Relaxed structures from a DFT study of K on Al's site in Al7BN8 (Cm)

They can include metastable forms and reference structures, such as a clean host or a free molecule. Learned potentials proposed many of the starting structures, and made any amorphous part.

A periodic cell (Al41B6KN48, charge -2), relaxed in r2SCAN with forces of up to 0.41 eV/Å left:
96
Lattice="9.7657 0 0.0055 4.8829 -9.1373 0.0027 -0.0177 0 -10.5579" pbc="T T T"
Al 4.861 -3.046 -10.551
Al 5.091 -0.028 -10.554
Al 4.887 -6.075 -10.55
N 8.032 -2.996 -10.541
Al 9.898 -3.044 -10.535
Al 7.397 -4.52 -9.7
Al 2.543 -1.523 -9.699
N 10.406 -1.475 -9.654
N 4.82 -7.652 -9.616
K 7.227 -7.678 -9.572
N 10.415 -7.597 -9.621
Al 12.442 -7.585 -9.645
Al 2.451 -4.601 -9.646
N 5.5 -4.567 -9.646
N 10.358 -4.582 -9.619
N 5.535 -1.593 -9.608
Al 7.373 -1.56 -9.637
Al 4.967 -4.592 -7.871
Al 9.829 -4.558 -7.855
Al 4.956 -1.529 -7.863
Al 9.886 -1.503 -7.867
Al 4.84 -7.596 -7.808
Al 9.882 -7.648 -7.818
N 3.046 -4.704 -7.812
N 7.917 -4.459 -7.805
N 7.96 -1.631 -7.808
N 3.057 -1.425 -7.821
N 12.712 -7.47 -7.684
N 8.088 -7.769 -7.367
N 5.719 -9.098 -7.003
N 5.554 -6.103 -6.997
N 10.584 -6.066 -6.989
B 12.192 -6.114 -6.964
Al 2.51 -3.052 -7.014
N 5.717 -3.062 -7.016
B 7.346 -3.057 -7.004
N 10.432 -3.036 -7.004
N 5.568 -0.058 -6.967
Al 7.382 -0.022 -6.952
B 7.401 -9.05 -6.887
Al 7.411 -6.114 -6.92
N 12.754 -6.092 -5.373
N 7.864 -3.035 -5.43
Al 4.885 -6.091 -5.274
N 3.134 -3.063 -5.287
Al 5.004 -3.044 -5.266
Al 9.761 -3.049 -5.293
N 2.97 -0.053 -5.287
Al 4.865 -0.01 -5.272
Al 5.026 -9.135 -5.249
Al 9.872 -6.091 -5.249
N 8.005 -6.05 -5.183
N 8.033 -0.006 -5.235
N 5.507 -7.584 -4.352
N 10.383 -7.642 -4.371
Al 12.265 -7.649 -4.36
N 5.486 -4.586 -4.361
Al 7.359 -4.556 -4.377
Al 2.499 -4.542 -4.381
N 10.389 -4.535 -4.368
Al 2.479 -1.606 -4.365
N 10.368 -1.561 -4.363
N 5.501 -1.512 -4.351
Al 7.379 -1.495 -4.367
Al 7.391 -7.579 -4.337
Al 4.981 -7.614 -2.567
Al 9.83 -7.615 -2.586
Al 4.959 -4.552 -2.575
N 7.919 -4.598 -2.6
Al 9.819 -4.575 -2.591
N 3.046 -4.451 -2.554
N 3.016 -1.727 -2.577
Al 4.927 -1.536 -2.567
Al 9.851 -1.517 -2.581
N 12.831 -7.734 -2.533
N 7.93 -7.505 -2.525
N 7.939 -1.401 -2.545
N 10.431 -6.095 -1.769
N 5.739 -0.003 -1.794
N 5.705 -6.076 -1.718
Al 12.252 -6.089 -1.742
B 7.381 -5.998 -1.692
B 2.464 -3.069 -1.74
N 10.591 -3.055 -1.74
N 5.546 -3.039 -1.708
Al 7.393 -3.022 -1.703
N 0.678 -0.002 -1.712
Al 2.538 -0.049 -1.729
B 7.328 -0.026 -1.748
N 7.991 -5.815 -0.326
N 3.354 -0.311 -0.185
N 7.792 -0.067 -0.192
N 2.984 -3.113 -0.134
Al 9.794 -6.097 -0.02
N 12.81 -6.024 -0.031
Al 9.673 -0.036 -0.028

A periodic cell (Al41B6KN48, atomic moments summing to 1.5 μB), relaxed in r2SCAN with forces of up to 0.14 eV/Å left:
96
Lattice="9.7657 0 0.0055 4.8829 -9.1373 0.0027 -0.0177 0 -10.5579" pbc="T T T"
N 8.03 -3.011 -10.548
Al 9.906 -3.033 -10.54
Al 5.048 -0.028 -10.549
Al 12.457 -7.592 -9.65
N 5.496 -4.578 -9.651
Al 7.36 -4.455 -9.654
Al 2.515 -1.492 -9.683
N 4.906 -7.651 -9.624
N 10.391 -7.596 -9.624
Al 2.46 -4.584 -9.645
N 10.358 -4.579 -9.628
N 5.514 -1.588 -9.614
Al 7.365 -1.55 -9.645
N 10.389 -1.485 -9.645
K 7.331 -7.481 -9.511
Al 4.949 -4.6 -7.871
Al 9.836 -4.564 -7.859
Al 4.949 -1.534 -7.86
Al 9.863 -1.528 -7.87
Al 4.841 -7.615 -7.816
Al 9.988 -7.649 -7.819
N 3.041 -4.701 -7.813
N 7.922 -4.489 -7.821
N 7.939 -1.655 -7.805
N 3.038 -1.402 -7.794
N 12.707 -7.482 -7.699
N 8.073 -7.813 -7.33
N 5.715 -9.127 -7.008
N 5.544 -6.117 -7.003
N 10.581 -6.072 -6.985
B 12.196 -6.119 -6.961
Al 2.5 -3.058 -7.003
N 5.712 -3.069 -7.019
B 7.325 -3.032 -6.988
N 10.424 -3.048 -7.006
N 5.563 -0.06 -6.964
Al 7.384 -0.039 -6.95
Al 7.372 -6.056 -6.897
B 2.473 -0.041 -6.898
N 12.747 -6.096 -5.382
N 7.863 -3.047 -5.427
Al 4.875 -6.101 -5.272
N 3.137 -3.061 -5.282
Al 5.005 -3.054 -5.263
Al 9.765 -3.047 -5.295
Al 0.134 -0.008 -5.25
N 2.983 -0.04 -5.332
Al 4.89 -0.028 -5.258
N 8.022 -6.077 -5.201
Al 9.897 -6.091 -5.235
N 8.03 -0.014 -5.239
N 10.381 -7.652 -4.368
Al 12.265 -7.656 -4.359
N 5.505 -7.593 -4.36
N 5.495 -4.6 -4.363
Al 7.364 -4.572 -4.381
Al 2.5 -4.54 -4.381
N 10.387 -4.533 -4.369
Al 2.484 -1.606 -4.358
N 10.377 -1.562 -4.364
Al 7.379 -1.501 -4.363
Al 7.378 -7.589 -4.341
N 5.503 -1.524 -4.348
Al 4.968 -7.632 -2.577
Al 9.836 -7.62 -2.588
Al 4.954 -4.553 -2.582
N 7.925 -4.642 -2.574
Al 9.848 -4.568 -2.599
N 3.047 -4.441 -2.55
N 3.027 -1.695 -2.561
Al 4.938 -1.542 -2.57
Al 9.849 -1.516 -2.583
N 12.824 -7.737 -2.533
N 7.923 -7.485 -2.527
N 7.935 -1.408 -2.543
N 10.437 -6.094 -1.776
Al 12.262 -6.089 -1.758
B 7.349 -6.032 -1.799
N 5.724 -0.007 -1.774
N 5.713 -6.089 -1.728
B 2.464 -3.058 -1.737
N 10.594 -3.053 -1.742
N 5.548 -3.05 -1.709
Al 7.386 -3.018 -1.709
N 0.672 -0.005 -1.721
Al 2.521 -0.033 -1.708
B 7.32 -0.028 -1.733
N 8.01 -5.754 -0.407
N 7.806 -0.059 -0.183
N 2.98 -3.084 -0.127
N 3.277 -0.201 -0.112
Al 4.891 -6.081 -0.002
Al 9.903 -6.09 -0.027
N 12.798 -6.027 -0.031
Al 4.87 -3.047 0.001
Al 9.703 -0.037 -0.028

A periodic cell (Al41B6KN48, charge +2), relaxed in r2SCAN with forces of up to 0.52 eV/Å left:
96
Lattice="9.7657 0 0.0055 4.8829 -9.1373 0.0027 -0.0177 0 -10.5579" pbc="T T T"
K 7.121 -7.296 -10.516
N 8.025 -3.115 -10.53
Al 9.907 -3.065 -10.525
Al 5.08 -0.059 -10.542
Al 10.179 -6.158 -10.404
N 10.661 -7.725 -9.651
Al 12.566 -7.663 -9.652
Al 2.497 -1.473 -9.68
N 4.877 -7.666 -9.65
Al 2.513 -4.556 -9.602
N 5.542 -4.616 -9.649
N 5.508 -1.623 -9.598
Al 7.364 -1.577 -9.648
N 10.376 -1.509 -9.637
N 10.425 -4.538 -9.545
N 8.515 -6.016 -9.359
Al 7.383 -4.384 -9.409
N 8.454 -6.709 -8.288
Al 10.179 -7.554 -7.919
Al 4.957 -4.571 -7.852
Al 9.807 -1.542 -7.878
Al 4.903 -7.616 -7.837
N 3.078 -4.689 -7.792
Al 9.836 -4.498 -7.784
N 7.909 -1.569 -7.793
Al 4.94 -1.494 -7.848
N 2.992 -1.401 -7.753
N 12.756 -7.459 -7.664
N 7.904 -4.194 -7.638
N 10.374 -9.103 -6.99
N 5.576 -6.11 -7.018
N 10.638 -6.016 -6.963
Al 7.371 -5.845 -6.962
Al 2.491 -3.104 -6.97
N 5.676 -3.014 -6.996
N 0.848 -0.038 -6.997
Al 12.236 -9.125 -6.938
B 12.243 -6.093 -6.929
N 10.427 -3 -6.949
B 7.323 -2.947 -6.932
B 2.294 -0.437 -6.792
N 12.741 -6.092 -5.36
N 7.842 -2.994 -5.354
N 2.94 -0.083 -5.441
Al 4.861 -6.104 -5.288
N 8.003 -6.107 -5.291
N 3.108 -3.081 -5.255
Al 4.975 -3.045 -5.257
Al 4.862 -0.016 -5.279
Al 9.883 -6.1 -5.248
Al 9.737 -3.035 -5.246
Al 0.064 -0.026 -5.233
N 7.974 -0.013 -5.221
Al 7.326 -7.628 -4.482
Al 12.227 -7.651 -4.352
N 5.47 -7.611 -4.387
Al 2.453 -4.555 -4.366
N 5.484 -4.602 -4.383
Al 7.353 -4.57 -4.433
N 5.455 -1.505 -4.354
N 10.332 -7.649 -4.348
N 10.332 -4.554 -4.332
Al 2.46 -1.635 -4.344
N 10.363 -1.551 -4.336
Al 7.331 -1.491 -4.327
Al 4.907 -7.693 -2.613
Al 9.806 -7.638 -2.566
N 7.842 -7.476 -2.61
N 7.853 -4.782 -2.572
Al 9.805 -4.622 -2.558
Al 4.894 -4.543 -2.622
N 3.02 -1.747 -2.566
Al 4.929 -1.564 -2.572
Al 9.813 -1.551 -2.567
N 12.783 -7.754 -2.526
N 2.995 -4.474 -2.536
N 7.903 -1.468 -2.522
B 7.157 -6.114 -2.298
N 5.697 -6.112 -1.82
N 5.703 -0.036 -1.776
N 10.345 -6.128 -1.666
Al 12.215 -6.119 -1.748
B 2.44 -3.101 -1.725
N 5.521 -3.083 -1.716
Al 7.349 -3.094 -1.685
N 10.561 -3.089 -1.729
Al 2.512 -0.15 -1.741
B 7.306 -0.092 -1.722
N 0.672 -0.028 -1.722
N 7.838 -0.138 -0.217
N 2.982 -3.083 -0.119
N 3.303 -0.215 -0.124
Al 4.839 -6.059 -0.01
N 12.765 -6.026 -0.017
Al 4.877 -3.063 0.003
Al 9.693 -0.087 -0.033

A periodic cell (Al41B6KN48, charge +4, atomic moments summing to 1.4 μB), relaxed in r2SCAN with forces of up to 0.40 eV/Å left:
96
Lattice="9.7657 0 0.0055 4.8829 -9.1373 0.0027 -0.0177 0 -10.5579" pbc="T T T"
Al 9.941 -9.136 -10.52
Al 9.712 -6.167 -10.465
N 8.003 -3.117 -10.529
Al 9.878 -3.07 -10.526
N 7.755 -6.238 -10.198
N 7.062 -7.39 -10.138
Al 12.369 -7.69 -9.879
N 5.676 -7.519 -9.74
Al 2.459 -4.627 -9.662
Al 7.393 -1.583 -9.673
N 10.504 -7.601 -9.61
N 10.344 -4.629 -9.614
N 5.433 -4.505 -9.635
Al 7.292 -4.511 -9.561
Al 2.462 -1.494 -9.638
N 5.513 -1.547 -9.616
N 10.356 -1.486 -9.625
N 12.888 -7.896 -8.062
K 8.225 -7.765 -8.035
Al 4.982 -7.653 -7.906
Al 4.874 -4.553 -7.891
Al 9.817 -4.522 -7.858
Al 9.808 -1.584 -7.875
Al 10.986 -7.532 -7.847
N 7.927 -4.348 -7.79
N 7.921 -1.755 -7.804
Al 4.997 -1.492 -7.848
N 2.998 -4.664 -7.736
N 3.017 -1.387 -7.717
N 10.487 -9.09 -6.995
N 5.487 -6.106 -7.031
N 5.691 -3.063 -7.007
B 7.352 -3.001 -7.007
N 10.422 -3.041 -6.968
Al 7.472 -0.201 -6.965
N 0.859 -0.064 -6.992
N 10.676 -5.961 -6.931
Al 2.48 -3.034 -6.929
B 12.131 -5.61 -6.708
Al 7.128 -5.492 -6.706
B 2.277 -0.492 -6.71
N 12.717 -6.011 -5.37
N 7.853 -3.049 -5.396
N 2.957 -0.062 -5.423
Al 4.83 -6.093 -5.265
N 7.992 -6.088 -5.278
Al 4.902 -0.005 -5.289
Al 9.861 -6.082 -5.217
N 3.115 -3.049 -5.218
Al 4.993 -3.034 -5.247
Al 9.754 -3.04 -5.248
Al 0.09 -0.016 -5.215
N 8.007 -0.008 -5.245
Al 12.218 -7.651 -4.369
N 5.465 -7.587 -4.393
Al 7.328 -7.608 -4.433
N 10.337 -7.634 -4.363
N 5.513 -4.597 -4.394
N 5.479 -1.492 -4.358
Al 2.443 -4.487 -4.278
Al 7.39 -4.548 -4.308
N 10.334 -4.545 -4.312
Al 2.485 -1.596 -4.271
N 10.383 -1.55 -4.343
Al 7.355 -1.501 -4.339
Al 4.912 -7.647 -2.613
Al 9.834 -7.605 -2.568
N 7.882 -7.444 -2.587
Al 4.914 -4.519 -2.614
Al 4.946 -1.523 -2.565
Al 9.833 -1.524 -2.566
N 12.778 -7.732 -2.549
N 7.89 -4.75 -2.515
Al 9.829 -4.595 -2.523
N 3.013 -4.436 -2.491
N 3.033 -1.647 -2.48
N 7.917 -1.439 -2.537
B 7.209 -6.103 -2.169
N 5.561 -9.125 -1.752
N 5.722 -6.081 -1.841
B 7.351 -0.054 -1.767
Al 7.389 -9.104 -1.676
N 10.602 -9.136 -1.739
Al 12.231 -6.092 -1.708
Al 7.355 -3.061 -1.681
B 2.433 -3.029 -1.683
N 5.524 -3.049 -1.717
N 10.574 -3.049 -1.714
N 10.371 -6.111 -1.644
N 7.933 -0.085 -0.24
Al 5.034 -5.988 -0.074
N 2.953 -3.055 -0.084
Al 0.061 -0.02 -0.057
N 12.955 -6.096 -0.004
Al 4.852 -3.005 -0.004
N 3.236 -0.109 -0.004

A periodic cell (Al41B6KN48, charge -1, atomic moments summing to 0.7 μB), relaxed in r2SCAN with forces of up to 0.33 eV/Å left:
96
Lattice="9.7657 0 0.0055 4.8829 -9.1373 0.0027 -0.0177 0 -10.5579" pbc="T T T"
Al 5.054 -0.021 -10.554
N 8.021 -2.992 -10.544
Al 9.887 -3.046 -10.54
Al 12.445 -7.585 -9.665
Al 2.45 -4.598 -9.656
N 5.497 -4.563 -9.652
Al 7.389 -4.521 -9.724
Al 2.524 -1.513 -9.702
N 10.398 -1.488 -9.653
N 4.883 -7.656 -9.622
N 10.396 -7.59 -9.628
N 10.356 -4.588 -9.63
N 5.517 -1.58 -9.615
Al 7.365 -1.549 -9.649
K 7.305 -7.626 -9.418
Al 4.956 -4.591 -7.885
Al 9.832 -4.556 -7.868
Al 4.954 -1.531 -7.866
Al 9.87 -1.523 -7.879
Al 4.829 -7.607 -7.818
Al 10.011 -7.642 -7.828
N 3.044 -4.701 -7.814
N 7.917 -4.469 -7.824
N 7.95 -1.636 -7.811
N 3.044 -1.403 -7.802
N 12.698 -7.473 -7.696
N 8.089 -7.812 -7.286
N 5.719 -9.118 -7.007
N 5.545 -6.112 -7.008
N 10.577 -6.064 -6.981
B 12.194 -6.112 -6.963
Al 2.503 -3.057 -7.012
N 5.713 -3.063 -7.021
B 7.334 -3.045 -7.004
N 10.427 -3.043 -7.007
N 5.565 -0.057 -6.96
Al 7.387 -0.037 -6.952
Al 7.373 -6.034 -6.905
B 2.477 -0.028 -6.88
N 12.748 -6.091 -5.38
N 7.863 -3.041 -5.438
Al 4.875 -6.095 -5.275
N 3.134 -3.059 -5.288
Al 5.004 -3.052 -5.269
Al 9.763 -3.049 -5.295
N 2.982 -0.041 -5.327
Al 4.891 -0.025 -5.253
N 8.019 -6.072 -5.209
Al 9.895 -6.084 -5.231
Al 0.133 -0.003 -5.25
N 8.029 -0.011 -5.239
Al 12.27 -7.651 -4.355
N 5.507 -7.588 -4.366
N 10.387 -7.647 -4.373
N 5.491 -4.595 -4.372
Al 7.365 -4.562 -4.378
Al 2.5 -4.537 -4.375
N 10.39 -4.53 -4.365
Al 2.482 -1.607 -4.358
N 10.375 -1.559 -4.367
Al 7.381 -1.503 -4.362
Al 7.383 -7.58 -4.328
N 5.503 -1.523 -4.348
Al 4.98 -7.615 -2.574
Al 9.834 -7.616 -2.585
Al 4.961 -4.554 -2.58
N 7.918 -4.613 -2.607
Al 9.821 -4.574 -2.587
N 3.048 -4.44 -2.553
N 3.025 -1.701 -2.569
Al 4.936 -1.538 -2.564
Al 9.851 -1.515 -2.58
N 12.832 -7.728 -2.538
N 7.938 -7.509 -2.54
N 7.937 -1.404 -2.545
N 10.434 -6.095 -1.77
N 5.735 -0.004 -1.781
N 5.703 -6.076 -1.73
Al 12.255 -6.084 -1.749
B 7.377 -5.993 -1.69
B 2.464 -3.058 -1.741
N 10.591 -3.053 -1.742
N 5.549 -3.043 -1.712
Al 7.395 -3.028 -1.71
N 0.675 -0.001 -1.725
Al 2.53 -0.024 -1.716
B 7.326 -0.027 -1.736
N 7.965 -5.847 -0.323
N 7.808 -0.053 -0.191
N 2.983 -3.099 -0.133
N 3.296 -0.237 -0.135
Al 4.923 -6.079 0
Al 9.776 -6.09 -0.037
N 12.821 -6.027 -0.034
Al 4.877 -3.047 0.001
Al 9.7 -0.039 -0.033

A periodic cell (Al41B6KN48, charge +1, atomic moments summing to 0.7 μB), relaxed in r2SCAN with forces of up to 0.54 eV/Å left:
96
Lattice="9.7657 0 0.0055 4.8829 -9.1373 0.0027 -0.0177 0 -10.5579" pbc="T T T"
Al 4.85 -6.062 -10.554
Al 4.876 -3.055 -10.552
K 7.129 -7.352 -10.464
N 8.034 -3.117 -10.524
Al 9.923 -3.059 -10.526
Al 5.102 -0.044 -10.536
Al 10.097 -6.12 -10.357
Al 2.51 -1.478 -9.692
N 4.872 -7.671 -9.642
N 10.655 -7.699 -9.641
Al 12.558 -7.64 -9.636
N 5.548 -4.603 -9.645
Al 2.54 -4.55 -9.616
N 10.492 -4.494 -9.567
N 5.518 -1.616 -9.592
Al 7.371 -1.582 -9.64
N 10.386 -1.496 -9.642
N 8.486 -5.981 -9.354
Al 7.406 -4.423 -9.409
N 8.324 -6.825 -8.273
Al 10.047 -7.536 -7.932
Al 9.808 -1.553 -7.88
Al 4.918 -7.609 -7.833
N 3.094 -4.69 -7.795
Al 4.97 -4.567 -7.846
Al 9.807 -4.544 -7.843
N 7.91 -1.56 -7.787
Al 4.939 -1.488 -7.845
N 2.989 -1.407 -7.758
N 12.781 -7.455 -7.657
N 7.882 -4.193 -7.625
N 10.361 -9.087 -6.995
N 5.566 -6.101 -7
N 10.649 -6.03 -6.979
Al 7.376 -5.886 -6.992
Al 2.478 -3.121 -6.984
N 5.672 -3.002 -6.988
N 10.412 -3.031 -6.97
N 0.847 -0.046 -6.994
Al 12.223 -9.102 -6.949
B 12.237 -6.101 -6.939
B 7.319 -2.949 -6.927
B 2.294 -0.435 -6.8
N 2.941 -0.082 -5.444
Al 4.855 -6.1 -5.286
N 8.001 -6.107 -5.293
Al 9.886 -6.097 -5.267
N 12.739 -6.093 -5.347
N 3.101 -3.083 -5.264
Al 4.97 -3.044 -5.255
N 7.84 -2.992 -5.343
Al 9.734 -3.045 -5.263
Al 4.865 -0.011 -5.281
Al 0.056 -0.025 -5.239
N 7.966 -0.009 -5.222
Al 7.329 -7.624 -4.484
N 5.47 -7.612 -4.384
Al 2.453 -4.557 -4.365
N 5.482 -4.6 -4.375
Al 7.353 -4.575 -4.439
Al 2.457 -1.635 -4.356
N 5.453 -1.502 -4.353
N 10.329 -7.642 -4.344
Al 12.223 -7.648 -4.349
N 10.333 -4.556 -4.333
N 10.359 -1.554 -4.348
Al 7.33 -1.49 -4.327
Al 4.91 -7.689 -2.607
Al 9.809 -7.627 -2.556
N 7.846 -7.477 -2.608
N 7.858 -4.781 -2.571
Al 9.811 -4.622 -2.556
Al 4.899 -4.544 -2.613
N 3.022 -1.746 -2.584
Al 4.931 -1.558 -2.567
Al 9.819 -1.552 -2.574
N 12.784 -7.75 -2.521
N 2.999 -4.477 -2.536
N 7.911 -1.465 -2.523
B 7.167 -6.117 -2.284
N 5.711 -6.113 -1.811
Al 2.517 -0.149 -1.751
N 5.713 -0.03 -1.779
Al 12.208 -6.116 -1.722
B 2.454 -3.101 -1.725
N 5.533 -3.079 -1.718
Al 7.362 -3.094 -1.681
N 10.569 -3.082 -1.736
B 7.311 -0.08 -1.719
N 0.674 -0.028 -1.724
N 10.34 -6.12 -1.642
N 3.335 -0.251 -0.157
N 7.834 -0.133 -0.213
N 3.011 -3.077 -0.139
N 12.807 -6.02 -0.02
Al 9.687 -0.08 -0.032

A periodic cell (Al41B6KN48, charge +1, atomic moments summing to 2.2 μB), relaxed in r2SCAN with forces of up to 0.14 eV/Å left:
96
Lattice="9.7657 0 0.0055 4.8829 -9.1373 0.0027 -0.0177 0 -10.5579" pbc="T T T"
Al 4.884 -6.083 -10.553
N 8.025 -3.023 -10.545
Al 9.894 -3.038 -10.542
N 4.94 -7.649 -9.626
K 7.374 -7.635 -9.593
N 10.345 -7.598 -9.63
Al 12.43 -7.58 -9.639
Al 2.462 -4.588 -9.632
N 5.49 -4.576 -9.644
N 10.362 -4.575 -9.626
Al 7.351 -4.466 -9.639
Al 2.479 -1.558 -9.628
N 5.52 -1.598 -9.614
Al 7.376 -1.569 -9.629
N 10.382 -1.48 -9.643
Al 4.946 -4.593 -7.863
Al 9.832 -4.557 -7.853
Al 4.959 -1.529 -7.853
Al 9.852 -1.524 -7.856
Al 4.846 -7.606 -7.82
Al 9.979 -7.639 -7.808
N 3.037 -4.698 -7.805
N 7.919 -4.471 -7.812
N 7.935 -1.65 -7.799
N 3.038 -1.391 -7.798
N 12.707 -7.478 -7.712
N 8.056 -7.801 -7.352
N 5.713 -9.123 -7.007
N 5.538 -6.109 -7.001
N 10.58 -6.065 -6.987
B 12.196 -6.105 -6.96
Al 2.498 -3.059 -6.989
N 5.71 -3.063 -7.018
B 7.328 -3.034 -6.988
N 10.426 -3.041 -7.002
N 5.56 -0.05 -6.966
Al 7.363 -6.043 -6.903
B 2.459 -0.029 -6.901
Al 7.382 -0.029 -6.948
N 12.745 -6.091 -5.381
N 7.864 -3.043 -5.421
Al 4.874 -6.097 -5.271
N 3.141 -3.055 -5.273
Al 5.011 -3.052 -5.264
Al 9.765 -3.044 -5.288
N 2.981 -0.032 -5.334
Al 4.888 -0.02 -5.259
N 8.02 -6.072 -5.207
Al 9.896 -6.085 -5.238
Al 0.133 -0.001 -5.248
N 8.03 -0.007 -5.238
Al 12.263 -7.651 -4.361
N 5.504 -7.589 -4.353
N 10.379 -7.645 -4.367
N 5.493 -4.596 -4.362
Al 7.363 -4.568 -4.379
Al 2.498 -4.537 -4.377
N 10.386 -4.531 -4.366
Al 2.484 -1.597 -4.366
N 10.379 -1.554 -4.356
N 5.505 -1.517 -4.357
Al 7.381 -1.497 -4.368
Al 7.376 -7.578 -4.35
Al 4.959 -7.623 -2.578
Al 9.843 -7.61 -2.592
Al 4.956 -4.551 -2.583
N 7.926 -4.648 -2.567
Al 9.848 -4.566 -2.598
Al 4.958 -1.548 -2.588
Al 9.843 -1.516 -2.581
N 12.819 -7.74 -2.525
N 7.922 -7.485 -2.512
N 3.045 -4.432 -2.541
N 3.04 -1.685 -2.544
N 7.935 -1.403 -2.537
N 10.435 -6.09 -1.768
Al 12.26 -6.083 -1.752
B 7.338 -6.028 -1.794
Al 2.49 -0.026 -1.79
N 5.729 -0.007 -1.798
B 7.331 -0.022 -1.758
N 5.708 -6.086 -1.727
B 2.459 -3.063 -1.739
N 5.549 -3.046 -1.709
Al 7.387 -3.023 -1.709
N 10.597 -3.048 -1.737
N 0.664 0 -1.706
N 7.992 -5.771 -0.386
N 3.339 -0.327 -0.182
N 7.775 -0.052 -0.166
N 2.989 -3.065 -0.129
Al 9.89 -6.074 -0.028
N 12.803 -6.027 -0.023
Al 4.886 -3.06 0.001
Al 5.208 -0.043 -0.007
Al 9.673 -0.031 -0.019

A periodic cell (Al41B6KN48, charge +3, atomic moments summing to 0.7 μB), relaxed in r2SCAN with forces of up to 0.47 eV/Å left:
96
Lattice="9.7657 0 0.0055 4.8829 -9.1373 0.0027 -0.0177 0 -10.5579" pbc="T T T"
Al 4.833 -3.006 -10.551
N 6.934 -7.276 -10.503
Al 9.692 -6.181 -10.465
N 8.011 -3.123 -10.533
Al 9.883 -3.082 -10.523
N 3.294 -0.189 -10.507
Al 5.073 -0.044 -10.517
N 7.785 -6.224 -10.152
Al 12.373 -7.694 -9.869
N 5.659 -7.549 -9.725
Al 12.224 -4.653 -9.655
Al 7.418 -1.598 -9.658
Al 2.483 -1.519 -9.658
N 10.515 -7.614 -9.623
N 10.343 -4.641 -9.607
N 5.442 -4.518 -9.635
Al 7.306 -4.524 -9.56
N 5.562 -1.579 -9.591
N 10.365 -1.506 -9.617
K 8.112 -7.883 -8.277
N 12.879 -7.891 -8.046
Al 4.985 -7.655 -7.917
Al 10.949 -7.532 -7.857
Al 4.893 -4.551 -7.885
Al 9.816 -4.525 -7.855
Al 9.821 -1.587 -7.867
N 7.924 -4.339 -7.771
N 7.937 -1.755 -7.787
Al 4.999 -1.493 -7.846
N 3.009 -4.669 -7.73
N 3.019 -1.409 -7.7
N 10.485 -9.089 -6.993
N 5.492 -6.114 -7.028
N 5.691 -3.054 -6.997
B 7.353 -3.005 -6.987
N 10.425 -3.05 -6.958
Al 7.474 -0.199 -6.96
N 0.866 -0.069 -6.982
N 10.678 -5.961 -6.926
Al 2.483 -3.041 -6.917
Al 7.173 -5.588 -6.767
B 12.137 -5.617 -6.709
B 2.289 -0.496 -6.7
N 12.722 -6.008 -5.368
N 7.855 -3.033 -5.386
N 2.961 -0.062 -5.412
Al 4.841 -6.083 -5.264
N 7.991 -6.091 -5.281
Al 4.899 0 -5.289
Al 9.861 -6.084 -5.216
N 3.11 -3.04 -5.203
Al 4.988 -3.021 -5.242
Al 9.754 -3.033 -5.239
Al 0.09 -0.013 -5.213
N 8.005 -0.002 -5.237
N 5.468 -7.584 -4.394
Al 7.332 -7.615 -4.424
N 10.342 -7.631 -4.36
Al 12.222 -7.643 -4.364
N 5.499 -4.583 -4.393
Al 2.441 -4.483 -4.275
Al 7.372 -4.54 -4.338
N 10.331 -4.545 -4.312
N 5.47 -1.482 -4.343
Al 7.35 -1.493 -4.328
N 10.378 -1.544 -4.332
Al 2.481 -1.585 -4.241
Al 4.914 -7.635 -2.609
Al 9.837 -7.603 -2.562
N 7.888 -7.409 -2.596
Al 4.902 -4.496 -2.615
N 12.783 -7.722 -2.549
N 7.88 -4.729 -2.538
Al 9.823 -4.589 -2.522
N 3.008 -4.432 -2.496
N 3.008 -1.629 -2.454
Al 4.911 -1.505 -2.541
Al 9.85 -1.506 -2.547
N 7.926 -1.428 -2.533
B 7.197 -6.074 -2.199
N 5.705 -6.049 -1.874
B 7.355 -0.058 -1.759
N 5.559 -9.104 -1.731
N 10.617 -9.133 -1.739
Al 12.23 -6.085 -1.703
B 2.434 -3.007 -1.678
N 5.52 -3.033 -1.71
Al 7.353 -3.049 -1.682
N 10.57 -3.045 -1.711
N 10.371 -6.104 -1.646
Al 7.385 -8.973 -1.519
N 7.935 -0.093 -0.228
Al 5.048 -6.012 -0.072
N 2.95 -3.099 -0.075
N 12.961 -6.108 -0.007
Al 0.06 -0.025 -0.034
